When Mo2NiCo (P3m1) is calculated with DFT (LDA), the net magnetic moment μ is 0.17 μ_B/atom. When YPb2TaO6 (P4/mmm) (at a pressure of 12 GPa) is calculated with HSE06@PBE, the computed E_gap is 3.16 eV.